Task: estimate the r²SCAN+rVV10 result for the point defect Ni_Co in Al₉CoRuMo in No. 146 (site fraction 1/4) (remark: doubtful: it includes the strain energy of another functional's geometry).
Answer: substitution energy -0.62 eV

Q: What does PET-MAD-S 1.6 (machine-learned potential) give for the Pb₂Lu (1 0 1) surface in No. 139 (3.6 Å thin film)?
A: The surface energy is 0.53 J m⁻².

Q: What does HSE12s give for the Ru₂HfGe (1 1 0) surface in No. 225 (6.6 Å thin film) (remark: doubtful: it includes the strain energy of another functional's geometry)?
A: The surface energy is 2.55 J m⁻².

Task: estimate the hybrid DFT (HSE06) result for the Ni₅Rh₄ (1 0 0) surface in No. 139 (7.7 Å thin film) (remark: doubtful: it includes the strain energy of another functional's geometry).
Answer: surface energy 1.91 J m⁻²

Q: What does DFT (r2SCAN) give for AgZnPd₁₀ in No. 12?
A: The D(E) averaged from about 0.4 eV below to about 0.4 eV above E_F is 1.215 states/eV per atom, the Voigt–Reuss–Hill shear modulus is 44.53 GPa, the Young's modulus E in the Hill approximation is 123.0 GPa, the alloy formation enthalpy from the C2/m parent compounds Pd₅Zn and Pd₅Ag is -3.312 meV atom⁻¹, the Voigt-Reuss-Hill Poisson ratio ν_VRH is 0.381 and the polycrystalline P-wave velocity is 4.497 km s⁻¹.

Task: estimate the DFT-LDA result for a neutral N vacancy (site 2 of 3) in Ti6N5 in C2/m (33-atom cell, N-rich) (remark: doubtful: it includes the strain energy of another functional's geometry).
Answer: E_form 4.87 eV

Task: estimate the EV93 result for SnPb₄SSe₄ in No. 87.
Answer: harmonic mean of the directional hole effective masses 0.137 m_0

Task: estimate the rMS-RPBEl result for Co2ZrSi2 in I4/mmm.
Answer: D(E) averaged from about 0.4 eV below to about 0.4 eV above E_F 0.482 states/eV per atom

Task: estimate the PET-OMat-S+D3(BJ) (machine-learned potential) result for Mg2Cd3Se2Te3 in I-4m2.
Answer: E_form -0.61 eV/atom

Task: estimate the DFT (PBEsol) result for the AuV₈ (1 0 0) surface in No. 139 (13.3 Å thin film) (remark: doubtful: a missing or small moment may come from starting with too little spin, or none).
Answer: D(E) averaged from about 0.2 eV below to about 0.2 eV above E_F 1.256 states/eV per atom

Q: What does SevenNet-l3i5 (machine-learned potential) give for the TcSr₂O₄ (0 0 1) surface in No. 139 (6.4 Å thin film)?
A: The surface energy is 0.63 J m⁻².

Task: estimate the DFT (r2SCAN) result for the (110) surface of KIn2ClBr2 in I4/mmm (9.6 Å film).
Answer: computed energy gap 2.34 eV

Task: estimate the BEEF-vdW result for Al₃Cu₈Ni in No. 5.
Answer: D(E) averaged from about 0.4 eV below to about 0.4 eV above E_F 0.344 states/eV per atom

Task: estimate the DFT (r2SCAN) result for a neutral W vacancy in NbW2MoB4 in Amm2 (24-atom cell, from the pure elements).
Answer: E_form 1.94 eV

Task: estimate the MACE-MPA-0 (machine-learned potential) result for a neutral O interstitial in Ag3GaBi3S8 in R-3m (30-atom cell, from the pure elements).
Answer: E_form -1.16 eV

Task: estimate the r²SCAN+rVV10 result for the (100) surface of In4AlAs5 in I-4 (4.7 Å film).
Answer: surface energy 1.14 J m⁻²

Task: estimate the DD-RSH-CAM result for the neutral point defect V_Cu in InCuSrSe₃ in No. 11 (24 atoms per supercell).
Answer: computed widest gap in the density of states around E_F 1.171 eV and computed energy of the lowest unoccupied state relative to the highest occupied state 0.000 eV

Task: estimate the optB88-vdW result for Hf2AlGe4 in P-4m2.
Answer: D(E) averaged from about 0.4 eV below to about 0.4 eV above E_F 0.279 states/eV per atom

Q: What does DFT (PBEsol) give for the (100) surface of MgZrRh in P4/nmm (13.0 Å film)?
A: The work function φ is 3.95 eV.

Q: What does r²SCAN+SOC give for Cd substituting for Mg (site 2 of 2) in Mg3Sc9O2 in P-3m1 (1 in 6) (remark: doubtful: it includes the strain energy of another functional's geometry)?
A: The substitution energy is -0.81 eV.

Q: What does vdW-DF2 give for Ni₂PdCo in No. 123?
A: The net magnetic moment μ is 0.76 μ_B/atom.

Q: What does r²SCAN+D3(BJ) give for a freestanding sheet of Ti₂TaHfSe₈ in No. 12 (1-layer-thick film)?
A: The avg. NN distance r_NN is 2.578 Å, the z_max − z_min of the atomic positions is 3.153 Å, the lattice parameter a is 7.187 Å and the unit cell dimension b is 12.40 Å.

Q: What does hybrid DFT (HSE06) give for CdMgSe₂ in No. 8?
A: The computed widest gap in the density of states around E_F is 2.457 eV and the computed energy of the lowest unoccupied state relative to the highest occupied state is 2.457 eV.

Q: What does r²SCAN+SOC give for the point defect Pd_Pb in PbO₂ in No. 62 (site fraction 1/8) (remark: doubtful: the average over energy may be far from the value at the Fermi level itself, and can even change the other way)?
A: The D(E) averaged from about 0.4 eV below to about 0.4 eV above E_F is 0.256 states/eV per atom.

Task: estimate the DFT (r2SCAN) result for the Ru₄MoHf₅ (1 0 1) surface in No. 123 (12.6 Å thin film).
Answer: D(E) averaged from about 0.2 eV below to about 0.2 eV above E_F 0.520 states/eV per atom

Task: estimate the DFT (r2SCAN) result for the point defect Cl_Se in PbSe₂ in No. 140 (site fraction 1/16).
Answer: substitution energy -0.36 eV

Task: estimate the DFT (PBEsol) result for TcCaSrBaO₆ in No. 82.
Answer: mean atomic volume 13.8 Å3/atom

Task: estimate the r²SCAN+SOC result for the neutral point defect Au_Al (5-fold site) in Al₃AuPd₄La₂ in No. 115 (relative to the pure elements, supercell of 40 atoms).
Answer: E_form 0.13 eV

Task: estimate the BEEF-vdW result for In₂Ti₃ZrHf₂ in No. 69.
Answer: computed energy gap 0.00 eV

Task: estimate the PET-OMat-S (machine-learned potential) result for CrTiN in No. 129 (remark: without LO-TO splitting).
Answer: highest phonon wavenumber at q = 0 (without LO–TO splitting) 614 cm^-1

Task: estimate the DFT (PBEsol) result for the point defect C_N in AlGa₃N₃P in No. 160 (site fraction 1/12).
Answer: computed energy of the lowest unoccupied state relative to the highest occupied state 0.000 eV

Q: What does PET-OMat-S (machine-learned potential) give for Cu₇Pt₅ in No. 12?
A: The lowest optical-branch frequency at the BZ center (negative for an imaginary mode) is 70.26 cm^-1.